Relaxed structures from a DFT study of the reaction Hf-O + HF → Hf-F + H-O of one molecule with one Hf-O bond in amorphous La2Hf2O7

They can include metastable forms, forms that only their symmetry keeps from distorting, and reference structures, such as a clean host or a free molecule. Many lattices were held, and may come from another functional. Learned potentials proposed many of the starting structures, and made any amorphous part.

A cell of the film after the reaction (1 F, 1 H, 20 Hf, 20 La and 70 O atoms), relaxed in r2SCAN+rVV10:
112
Lattice="11.8788 0.213 0.0345 0.2146 11.7602 0.1071 0.031 0.102 11.602" pbc="T T T"
O 4.222 0.972 0.234
O 11.322 2.812 0.228
O 0.934 7.385 0.186
O 8.39 1.975 0.352
O 9.158 5.082 0.398
O 6.905 7.908 0.386
O 1.444 4.723 0.949
O 4.625 9.902 0.903
O 1.369 0.862 1.027
O 5.212 4.004 1.082
Hf 9.639 3.26 1.288
O 10.268 10.947 1.317
Hf 3.448 5.1 1.395
Hf 2.998 11.195 1.492
Hf 0.91 2.796 1.644
La 7.101 5.712 1.627
O 4.563 7.017 1.598
Hf 8.366 0.28 1.721
Hf 4.719 2.102 1.798
La 11.519 6.566 1.771
O 9.511 7.949 2.028
O 2.945 3.08 2.098
Hf 5.775 8.605 2.082
O 7.387 10.066 2.236
O 6.609 1.398 2.445
O 11.144 4.203 2.427
O 9.771 1.628 2.552
O 1.847 10.042 2.605
O 8.242 3.864 2.656
O 3.788 0.532 2.824
O 3.166 5.725 3.347
O 7.105 7.568 3.327
La 11.552 11.537 3.44
O 0.595 1.987 3.497
O 0.602 7.093 3.629
Hf 8.753 9.033 3.627
O 4.706 9.357 3.576
O 8.922 11.258 3.829
O 4.936 2.834 3.915
Hf 7.004 2.957 3.974
O 6.31 4.929 3.959
La 2.641 8.296 4.142
O 10.747 9.395 4.089
La 5.86 11.332 4.076
La 10.597 3.372 4.584
Hf 4.359 4.848 4.591
La 2.583 1.722 4.688
O 7 1.27 5.194
Hf 11.263 7.759 5.187
O 10.266 1.089 5.308
O 9.096 7.8 5.298
O 7.498 9.925 5.279
O 8.274 3.758 5.419
O 10.922 5.667 5.386
O 1.673 11.443 5.53
O 4.205 0.275 5.724
La 7.323 6.31 5.684
O 4.878 6.351 5.736
O 3.167 3.799 5.766
Hf 8.817 11.803 5.902
O 1.022 8.319 6.05
H 6.962 9.485 5.96
O 3.707 9.084 6.249
O 10.12 10.589 6.85
Hf 3.142 10.807 6.868
O 1.459 2.016 6.962
La 11.676 0.502 7.146
O 10.544 3.44 7.189
La 5.682 1.303 7.361
Hf 8.39 3.399 7.437
Hf 10.935 5.477 7.393
O 10.933 7.553 7.392
F 7.359 10.992 7.433
O 8.373 1.406 7.564
Hf 2.462 3.656 7.647
O 6.436 3.668 7.687
O 1.003 5.075 7.673
La 4.169 7.349 7.727
O 8.835 5.464 7.81
O 6.709 7.501 7.827
La 8.982 8.933 7.939
O 1.496 10.35 8.015
Hf 0.601 8.588 8.09
O 3.972 2.5 8.428
O 3.671 5.183 8.454
O 4.246 11.371 8.521
O 2.044 7.691 9.05
O 0.65 0.676 9.437
La 11.316 2.808 9.536
O 11.086 9.434 9.473
O 6.264 1.279 9.643
O 8.741 3.325 9.572
O 10.93 5.277 9.576
O 1.739 3.282 9.687
O 7.494 9.539 9.744
O 10.024 0.62 9.754
La 5.195 4.061 9.75
O 4.876 8.437 9.826
La 2.758 1.097 9.907
Hf 6.71 7.655 9.903
Hf 8.944 5.425 9.994
O 8.871 7.42 9.964
Hf 8.226 1.308 10.101
La 1.431 5.598 10.142
O 6.867 5.64 10.361
La 5.74 10.877 10.503
La 11.918 11.085 10.988
O 3.58 5.78 11.102
O 2.433 10.623 11.211
La 3.107 8.313 11.374
O 7.926 11.485 11.53
La 8.989 9.244 11.691

A cell of the film with the gas or its products, at a minimum along the reaction's path (1 F, 1 H, 20 Hf, 20 La and 70 O atoms), relaxed in r2SCAN+rVV10:
112
Lattice="11.8788 0.213 0.0345 0.2146 11.7602 0.1071 0.031 0.102 11.602" pbc="T T T"
O 4.118 0.804 0.238
O 11.314 2.629 0.174
O 8.316 1.919 0.296
O 9.176 4.962 0.255
O 6.928 8.028 0.258
O 5.02 3.786 0.803
O 1.415 4.622 0.819
O 4.499 9.723 0.834
O 1.22 0.698 1.2
Hf 9.633 3.17 1.188
Hf 3.371 4.998 1.294
O 10.156 10.764 1.367
Hf 2.99 11.13 1.494
Hf 0.866 2.723 1.618
Hf 8.302 0.208 1.651
La 7.423 5.865 1.651
La 11.703 6.598 1.718
O 5.049 6.712 1.692
F 2.412 7.119 1.67
Hf 4.702 1.989 1.761
O 9.47 7.762 1.803
Hf 5.856 8.685 1.976
O 2.884 2.969 2.077
O 7.318 10.1 2.197
O 11.139 4.169 2.3
O 6.607 1.345 2.399
O 9.744 1.51 2.45
O 8.363 3.848 2.632
H 4.643 6.548 2.579
O 1.811 9.989 2.611
O 3.84 0.4 2.841
O 3.409 5.626 3.289
O 7.213 7.647 3.273
Hf 8.87 8.998 3.338
La 11.623 11.555 3.413
O 0.558 2.03 3.507
O 4.74 9.225 3.514
O 4.956 2.837 3.806
O 0.608 6.908 3.775
O 10.841 9.29 3.827
Hf 7.025 2.936 3.868
O 6.391 4.935 3.884
O 8.776 11.117 3.883
La 2.526 8.299 4.079
La 5.935 11.13 4.3
La 10.535 3.419 4.482
La 2.595 1.692 4.594
Hf 4.47 4.758 4.615
O 7.009 1.359 5.139
O 10.324 1.142 5.198
Hf 11.194 7.792 5.17
O 8.999 8.087 5.209
O 10.626 5.737 5.337
O 8.257 3.741 5.364
O 1.624 11.42 5.421
La 7.376 6.303 5.638
O 4.161 0.265 5.703
O 3.164 3.746 5.703
O 4.992 6.282 5.745
Hf 8.825 11.869 5.839
O 0.883 8.436 6.025
O 3.637 9.087 6.163
O 7.307 10.6 6.321
O 10.157 10.63 6.775
Hf 3.061 10.798 6.811
O 1.578 1.886 6.961
La 11.658 0.548 7.084
O 10.505 3.397 7.123
La 5.659 1.221 7.328
Hf 10.854 5.468 7.326
Hf 8.334 3.324 7.361
O 10.826 7.557 7.357
O 0.925 4.97 7.524
O 8.253 1.288 7.575
Hf 2.46 3.613 7.585
O 6.4 3.586 7.629
La 4.14 7.355 7.637
La 8.739 9.027 7.633
O 8.751 5.383 7.723
O 6.655 7.424 7.769
O 1.431 10.383 7.976
Hf 0.435 8.66 8.076
O 3.99 2.491 8.397
O 3.592 5.189 8.399
O 4.209 11.306 8.475
O 1.944 7.705 8.897
O 0.635 0.707 9.423
La 11.289 2.824 9.469
O 8.684 3.283 9.496
O 10.871 5.259 9.465
O 7.433 9.57 9.53
O 10.993 9.553 9.506
O 6.204 1.147 9.611
O 1.728 3.265 9.617
O 10.005 0.673 9.708
La 5.133 4.095 9.741
La 2.762 1.06 9.812
O 8.81 7.39 9.807
Hf 6.674 7.644 9.813
O 4.813 8.389 9.773
Hf 8.875 5.39 9.885
Hf 8.173 1.271 10.034
La 1.376 5.588 9.996
O 6.832 5.649 10.311
La 5.702 10.785 10.496
La 11.863 11.243 11.045
O 3.533 5.847 11.068
La 2.867 8.324 11.19
O 2.338 10.631 11.196
O 0.581 7.443 11.398
La 9.156 9.189 11.36
O 7.951 11.399 11.445

A cell of the film after the reaction (1 F, 1 H, 20 Hf, 20 La and 70 O atoms), relaxed in r2SCAN+rVV10:
112
Lattice="11.8788 0.213 0.0345 0.2146 11.7602 0.1071 0.031 0.102 11.602" pbc="T T T"
O 4.122 0.949 0.204
O 11.273 2.559 0.19
O 6.937 8.086 0.234
O 8.301 1.98 0.304
O 9.139 5.014 0.258
O 1.352 4.681 0.701
O 4.511 9.791 0.823
O 5.173 3.985 0.932
O 1.288 0.809 1.136
Hf 9.601 3.239 1.203
Hf 3.296 5.329 1.342
O 10.15 10.894 1.383
La 7.022 5.666 1.477
O 2.194 7.122 1.456
Hf 3.05 11.189 1.493
Hf 0.881 2.817 1.578
O 4.922 6.811 1.624
Hf 8.268 0.29 1.698
Hf 4.673 2.153 1.737
La 11.668 6.602 1.659
O 9.605 7.989 1.808
O 2.884 3.137 2.042
Hf 5.802 8.587 1.996
O 7.342 10.098 2.175
O 11.129 4.231 2.268
O 6.571 1.405 2.411
O 9.7 1.6 2.509
O 8.303 3.885 2.621
O 1.8 10.083 2.562
O 3.84 0.512 2.81
O 7.228 7.624 3.214
Hf 8.829 9.052 3.326
O 3.174 5.71 3.406
O 0.561 2.111 3.468
O 4.716 9.324 3.484
La 11.636 11.601 3.516
O 0.454 6.938 3.678
O 4.922 2.888 3.806
O 6.339 4.961 3.839
La 2.55 8.163 3.818
Hf 6.99 2.973 3.876
O 10.792 9.428 3.93
O 8.712 11.197 3.896
La 5.93 11.202 4.218
La 10.51 3.459 4.46
La 2.595 1.764 4.559
Hf 4.419 4.844 4.555
Hf 11.142 7.831 5.125
O 10.318 1.194 5.216
O 6.997 1.414 5.165
O 8.967 8.117 5.202
O 10.581 5.78 5.341
O 8.23 3.809 5.371
O 1.569 11.51 5.385
La 7.384 6.318 5.516
O 4.157 0.315 5.649
O 3.217 3.771 5.706
O 5.012 6.313 5.717
O 0.947 8.388 5.911
Hf 8.81 11.919 5.861
O 3.596 9.113 6.118
O 7.303 10.646 6.329
Hf 3.058 10.848 6.72
O 10.154 10.681 6.824
O 1.602 1.913 6.956
La 11.64 0.635 7.112
O 10.514 3.454 7.129
La 5.646 1.269 7.31
Hf 10.855 5.523 7.32
O 10.844 7.636 7.334
Hf 8.328 3.396 7.378
O 0.93 5.003 7.494
O 8.28 1.355 7.58
Hf 2.475 3.645 7.55
La 4.194 7.425 7.58
La 8.668 9.05 7.577
O 6.405 3.634 7.685
O 8.77 5.444 7.741
O 6.675 7.487 7.755
Hf 0.564 8.676 7.843
O 1.413 10.446 7.904
O 3.992 2.543 8.406
O 3.579 5.241 8.365
O 4.182 11.348 8.409
O 1.954 7.745 8.82
O 0.592 0.776 9.425
F 11.061 9.546 9.41
La 11.277 2.915 9.48
O 8.727 3.338 9.507
O 10.907 5.35 9.475
O 7.433 9.645 9.517
O 6.22 1.172 9.578
O 1.716 3.316 9.587
La 5.115 4.162 9.74
O 9.976 0.61 9.784
La 2.752 1.073 9.759
O 8.851 7.488 9.824
Hf 6.686 7.717 9.808
O 4.83 8.449 9.757
Hf 8.901 5.485 9.898
La 1.493 5.6 9.93
Hf 8.175 1.322 10.042
O 6.844 5.711 10.307
H 11.626 8.23 10.479
La 5.702 10.85 10.502
O 3.58 5.856 10.993
O 0.298 7.731 11.189
La 2.919 8.403 11.213
O 2.335 10.709 11.2
La 11.901 11.598 11.344
La 9.037 9.316 11.474
O 7.888 11.481 11.487

A cell of the film after the reaction (1 F, 1 H, 20 Hf, 20 La and 70 O atoms), relaxed in r2SCAN+rVV10:
112
Lattice="11.8573 -0.4144 -0.0986 -0.4156 11.5964 -0.2173 -0.1021 -0.2218 11.5082" pbc="T T T"
O 6.688 8.583 -0.029
O 5.228 4.229 0.183
O 11.152 8.434 0.174
O 3.923 1.711 0.479
La 1.031 4.323 0.56
O 1.761 11.077 0.58
O 8.151 3.517 0.951
La 1.761 8.682 0.963
O 4.323 9.565 1.069
O 10.187 10.391 1.218
La 8.639 -0.186 1.313
O 10.285 1.448 1.502
O 3.111 5.312 1.5
O 5.207 6.846 1.53
La 7.448 5.548 1.575
O 9.813 6.648 1.61
Hf 4.249 3.41 1.751
Hf 6.009 8.734 1.888
La 0.373 0.688 2.028
Hf 10.079 8.663 2.201
La 4.299 0.018 2.312
O 8.061 8.965 2.286
O 2.369 2.824 2.443
O 5.385 2.085 2.728
O 6.086 10.698 2.709
O -0.163 4.209 2.853
O 0.107 8.305 2.893
O 2.722 7.978 3.046
La 9.426 2.773 3.057
O 5.112 4.636 3.256
Hf 3.996 6.394 3.331
O 1.788 10.819 3.259
O 8.612 4.987 3.518
F 10.79 10.149 3.582
O 8.906 0.54 3.704
La 10.999 5.857 3.822
O 5.601 7.758 3.941
Hf 1.362 3.512 4.071
O 2.359 5.275 4.118
O 0.564 1.527 4.329
O 9.6 7.739 4.301
Hf 1.443 9.052 4.318
Hf 7.071 11.071 4.387
H 9.286 8.607 4.652
O 4.233 0.484 4.776
La 5.114 2.805 4.917
Hf 2.266 0.479 5.131
O 8.719 10.121 5.222
O 2.655 2.558 5.419
La 7.655 6.147 5.372
O 3.938 6.479 5.499
O 0.703 7.496 5.544
O 3.09 9.275 5.525
O 6.8 1.06 5.596
O 0.461 4.633 5.58
La 10.765 0.17 5.701
O 0.665 10.511 5.683
O 9.951 2.413 5.806
O 6.27 9.825 5.904
Hf 2.041 5.98 6.137
Hf 4.837 8.281 6.084
O 6.64 4.212 6.187
O 9.871 5.275 6.19
Hf 11.016 3.715 7.017
La 5.085 -0.044 7.073
O 2.708 0.507 7.131
O 6.003 6.977 7.124
O 8.474 7.632 7.059
Hf 8.306 9.613 7.114
La 10.777 7.197 7.219
La 7.889 2.466 7.292
O 2.756 4.507 7.31
O 4.646 2.517 7.538
Hf 2.532 2.52 7.639
O 0.39 2.458 7.664
O 2.572 7.198 7.748
O 9.116 0.093 7.804
La 5 5.029 7.844
O 4.348 9.333 7.785
O 10.25 9.46 7.805
La 1.925 9.764 7.761
O 0.238 5.688 8.134
O 6.593 0.847 8.562
O 9.807 3.247 8.607
O 7.08 9.558 8.753
O 0.567 8.42 9.203
O 7.029 3.607 9.287
Hf 1.612 6.569 9.42
La 7.409 7.211 9.42
O 3.282 11.116 9.477
O 0.318 11.185 9.537
La 11.029 1.13 9.56
O 2.825 2.167 9.554
O 9.84 7.356 9.571
Hf 7.953 -0.149 9.658
O 5.376 6.192 9.839
Hf 10.815 9.254 9.861
La 5.257 2.076 10.112
O 2.624 4.98 10.219
La 4.788 9.389 10.2
O 9.338 10.612 10.18
O 8.829 1.508 10.414
Hf 8.687 3.542 10.532
O 3.049 7.574 10.717
Hf 2.328 0.555 10.771
O 8.369 5.585 10.907
O 6.599 -0.206 11.13
O 10.601 4.141 11.094
Hf 10.387 6.24 11.227
Hf 4.096 5.828 11.335
O 0.581 6.426 11.303
O 0.745 1.809 11.411

A cell of the film with the gas or its products, at a minimum along the reaction's path (1 F, 1 H, 20 Hf, 20 La and 70 O atoms), relaxed in r2SCAN+rVV10:
112
Lattice="11.8788 0.213 0.0345 0.2146 11.7602 0.1071 0.031 0.102 11.602" pbc="T T T"
O 11.384 2.55 0.226
O 0.892 7.242 0.191
O 3.693 0.919 0.338
O 8.31 1.982 0.261
O 9.268 4.934 0.352
O 7.037 8.058 0.362
F 6.086 0.531 0.57
O 5.074 3.65 0.745
O 1.532 4.547 0.896
O 4.471 9.726 0.865
Hf 9.669 3.092 1.242
Hf 3.561 4.905 1.329
O 1.062 0.574 1.511
Hf 8.186 0.249 1.598
Hf 2.969 11.125 1.564
Hf 0.946 2.68 1.716
O 5.059 6.593 1.657
H 6.147 10.88 1.655
Hf 4.835 1.869 1.775
La 7.513 5.897 1.752
O 9.698 10.341 1.849
La 11.681 6.403 1.874
O 9.539 7.556 1.975
Hf 5.692 8.449 2.007
O 6.846 10.379 2.115
O 2.958 2.864 2.173
O 9.817 1.279 2.295
O 11.197 4.078 2.355
O 6.785 1.513 2.601
O 1.875 9.887 2.714
O 8.502 3.792 2.775
O 4.002 0.304 2.89
O 3.162 5.695 3.209
O 7.228 7.908 3.291
Hf 9.031 9.051 3.388
O 4.66 9.101 3.56
La 11.822 11.582 3.584
O 0.625 2.114 3.659
O 4.975 2.99 3.752
O 0.596 7.006 3.797
O 6.43 5.057 3.927
Hf 7.032 3.005 3.988
O 10.896 9.415 4.11
O 8.409 10.941 4.108
La 2.581 8.269 4.242
Hf 4.423 4.95 4.486
La 5.885 10.845 4.517
La 2.733 1.791 4.589
La 10.565 3.469 4.581
O 10.268 1.148 5.217
O 7.04 1.455 5.285
Hf 11.257 7.823 5.3
O 9.055 8.039 5.317
O 10.773 5.76 5.435
O 1.625 11.491 5.414
O 8.291 3.897 5.46
O 3.283 3.873 5.721
La 7.365 6.342 5.737
O 4.883 6.452 5.674
O 4.187 0.346 5.761
Hf 8.782 11.871 5.916
O 1.004 8.37 6.174
O 3.756 9.262 6.209
O 7.263 10.682 6.619
Hf 3.046 10.929 6.85
O 10.148 10.682 6.929
O 1.7 1.896 7.046
La 11.6 0.657 7.192
O 10.574 3.442 7.18
La 5.729 1.266 7.361
Hf 8.397 3.389 7.421
Hf 10.915 5.534 7.43
O 10.883 7.624 7.486
O 8.312 1.36 7.634
Hf 2.567 3.663 7.605
O 0.969 4.941 7.644
La 4.159 7.451 7.69
La 8.734 9.034 7.713
O 6.482 3.672 7.754
O 8.831 5.442 7.809
O 6.632 7.402 7.867
O 1.401 10.48 7.985
Hf 0.468 8.745 8.214
O 4.09 2.554 8.437
O 3.642 5.279 8.444
O 4.24 11.301 8.526
O 1.968 7.791 9.038
O 0.709 0.772 9.54
O 10.185 0.871 9.484
La 11.443 2.966 9.513
O 8.799 3.337 9.535
O 6.36 1.025 9.582
O 10.944 5.366 9.586
O 7.47 9.546 9.64
O 1.875 3.318 9.675
La 2.835 1.085 9.82
La 5.192 4.155 9.784
O 8.845 7.392 9.85
O 11.141 9.585 9.774
Hf 6.715 7.632 9.944
O 4.859 8.399 9.851
Hf 8.32 1.292 9.969
Hf 8.937 5.388 9.987
La 1.5 5.598 10.112
O 6.915 5.656 10.466
La 5.745 10.768 10.453
O 3.589 5.861 11.151
La 11.788 11.533 11.2
La 2.891 8.4 11.259
O 2.191 10.638 11.326
O 8.603 11.396 11.333
La 9.305 9.09 11.455

A cell of the film after the reaction (1 F, 1 H, 20 Hf, 20 La and 70 O atoms), relaxed in r2SCAN+rVV10:
112
Lattice="11.8573 -0.4144 -0.0986 -0.4156 11.5964 -0.2173 -0.1021 -0.2218 11.5082" pbc="T T T"
O 10.576 3.637 -0.083
Hf 10.403 7.252 -0.102
O 11.225 9.103 -0.039
O 5.081 4.334 0.131
O 6.874 8.637 0.21
O 4.055 1.703 0.369
La 0.936 4.474 0.538
O 1.833 11.292 0.507
O 7.845 3.605 0.586
O 10.459 1.003 0.851
La 1.755 9.004 0.921
La 8.551 10.766 0.888
O 4.27 9.62 0.961
O 2.988 5.379 1.467
La 7.463 5.718 1.508
O 5.104 6.852 1.513
Hf 4.035 3.393 1.646
O 9.487 7.332 1.693
La 0.542 0.74 2.02
Hf 5.823 8.798 2.001
La 9.487 2.718 2.134
La 4.334 0.129 2.235
O 2.28 2.541 2.294
O 10.369 10.381 2.398
O 5.478 2.369 2.477
O -0.052 4.038 2.776
O 7.8 9.208 2.791
O 8.537 0.675 2.928
O 2.646 8.008 2.886
O 5.756 10.656 2.889
O -0.1 8.358 3.103
O 1.833 10.75 3.15
O 8.879 4.875 3.158
Hf 3.792 6.382 3.238
Hf 9.758 8.718 3.246
O 3.766 4.225 3.559
F 6.081 5.304 3.561
La 11.132 5.651 3.892
O 5.297 7.891 3.856
Hf 1.691 3.626 3.971
O 1.864 5.736 4.075
Hf 7.285 11.117 4.076
O 0.635 1.479 4.35
Hf 1.438 8.989 4.28
O 4.276 0.617 4.605
La 5.277 2.858 4.78
O 9.694 7.443 4.794
Hf 2.315 0.484 5.007
O 9.023 10.254 4.969
La 7.787 5.938 5.289
O 2.675 2.552 5.39
O 3.826 6.409 5.406
O 3.144 9.259 5.428
O 6.984 0.994 5.481
O 0.651 10.5 5.508
O 0.581 4.451 5.604
O 0.75 7.606 5.733
O 6.472 9.757 5.716
H 4.705 6.241 5.918
Hf 4.923 8.4 5.897
O 10.056 2.184 6.113
O 9.954 5.085 6.135
La 11.092 0.129 6.175
O 6.822 4.1 6.209
Hf 1.931 5.964 6.285
O 5.815 6.727 6.733
Hf 8.26 9.551 6.829
La 5.2 0.072 6.903
O 2.766 0.45 7.013
Hf 11.152 3.606 7.03
O 4.765 2.507 7.118
La 10.683 7.149 7.127
O 8.328 7.552 7.132
La 7.994 2.368 7.282
O 2.909 4.504 7.325
Hf 2.667 2.499 7.543
O 10.279 9.536 7.486
O 8.952 -0.038 7.633
O 4.504 9.398 7.637
La 2.058 9.701 7.633
O 0.546 2.451 7.788
O 2.626 7.215 7.826
La 5.171 4.763 7.985
O 0.387 5.734 7.964
O 6.471 0.854 8.619
O 7.147 9.493 8.629
O 9.939 3.49 8.666
O 0.504 8.494 9.032
O 7.043 3.888 9.198
La 7.432 7.227 9.349
O 3.34 2.086 9.365
Hf 1.534 6.694 9.418
Hf 7.975 -0.198 9.491
Hf 10.911 9.51 9.504
O 3.135 10.762 9.531
O 0.758 -0.147 9.571
O 9.749 7.71 9.574
O 5.295 6.441 9.854
La 10.981 1.353 10.003
O 8.55 1.703 10.04
La 4.821 9.331 10.141
O 9.373 10.739 10.051
Hf 8.781 3.783 10.348
O 2.432 5.08 10.269
Hf 2.488 0.688 10.584
La 5.915 2.062 10.66
O 2.899 7.649 10.747
O 8.672 5.76 10.915
O 6.791 -0.312 11.135
O 1.05 2.043 11.28
Hf 3.998 5.898 11.311
O 0.212 6.58 11.273

A cell of the film after the reaction (1 F, 1 H, 20 Hf, 20 La and 70 O atoms), relaxed in r2SCAN+rVV10:
112
Lattice="11.8573 -0.4144 -0.0986 -0.4156 11.5964 -0.2173 -0.1021 -0.2218 11.5082" pbc="T T T"
Hf 10.389 7.245 -0.12
O 1.164 2.175 -0.045
O 11.199 9.124 -0.003
O 5.197 4.386 0.14
O 6.864 8.761 0.243
O 4.105 1.763 0.423
O 7.832 3.529 0.537
La 1.016 4.44 0.564
O 1.896 11.227 0.564
O 10.366 1 0.893
La 1.766 8.921 0.892
La 8.503 10.776 0.881
O 4.258 9.617 0.996
La 7.345 5.664 1.428
O 3.086 5.34 1.51
O 5.132 6.919 1.484
Hf 4.276 3.471 1.716
O 9.445 7.334 1.663
La 0.523 0.627 1.901
Hf 5.835 8.804 2.006
La 9.394 2.712 2.103
La 4.235 0.138 2.331
O 2.498 2.788 2.452
O 5.461 2.156 2.628
O 10.38 10.465 2.569
O 11.661 3.592 2.667
O 7.788 9.278 2.739
O 2.662 7.952 2.906
O 5.709 10.676 2.884
O -0.093 8.348 3.05
O 8.681 4.894 3.146
O 5.146 4.707 3.198
Hf 9.75 8.698 3.192
O 8.761 0.682 3.342
Hf 3.929 6.358 3.317
O 1.717 10.739 3.31
La 11.008 5.652 3.874
O 5.505 7.743 3.912
Hf 1.391 3.438 4.024
O 0.612 1.469 4.095
O 2.284 5.268 4.086
Hf 7.144 11.024 4.151
Hf 1.498 8.896 4.251
O 4.128 0.557 4.713
O 9.677 7.421 4.699
La 5.158 2.792 4.87
O 8.919 10.047 4.921
Hf 2.192 0.461 5.193
La 10.595 0.388 5.263
La 7.729 6.01 5.307
O 2.581 2.519 5.417
O 6.875 0.99 5.493
O 3.852 6.503 5.452
O 0.769 7.423 5.539
O 3.104 9.261 5.521
O 0.483 4.5 5.577
O 0.411 10.345 5.559
O 6.431 9.724 5.762
O 9.948 5.188 6.028
Hf 4.892 8.218 6.02
O 6.722 4.151 6.142
O 10.013 2.336 6.196
Hf 2.033 5.904 6.204
H -0.226 10.276 6.319
F 0.686 1.244 6.66
Hf 8.302 9.564 6.828
La 5.2 -0.007 6.935
O 6.009 6.836 7.002
O 2.862 0.332 7.125
Hf 11.134 3.742 7.132
La 10.749 7.175 7.062
O 8.452 7.556 7.073
O 4.673 2.518 7.182
La 7.916 2.447 7.293
O 2.821 4.434 7.326
O 8.888 -0.042 7.501
O 10.372 9.537 7.456
Hf 2.499 2.449 7.623
O 4.531 9.289 7.74
O 2.661 7.15 7.818
La 2.198 9.677 7.808
La 5.058 4.865 7.892
O 0.363 5.84 7.937
O 0.558 3.011 8.372
O 9.691 3.934 8.513
O 6.48 0.835 8.618
O 7.232 9.485 8.661
O 0.555 8.489 9.082
O 6.938 3.878 9.201
La 7.45 7.147 9.187
Hf 8.06 -0.166 9.429
O 3.264 2.088 9.412
Hf 1.54 6.656 9.401
Hf 10.936 9.509 9.494
O 9.773 7.714 9.562
O 3.281 10.817 9.62
O 0.85 -0.178 9.684
O 8.696 1.766 9.792
La 11.095 1.376 9.938
O 5.325 6.471 9.896
O 9.431 10.771 10.028
La 4.947 9.324 10.219
Hf 8.776 3.804 10.303
O 2.45 5.074 10.304
La 5.851 2.081 10.523
Hf 2.554 0.678 10.669
O 2.915 7.648 10.724
O 8.626 5.764 10.93
O 6.967 -0.218 11.144
O 10.517 3.422 11.3
Hf 4.018 5.913 11.322
O 0.224 6.585 11.304
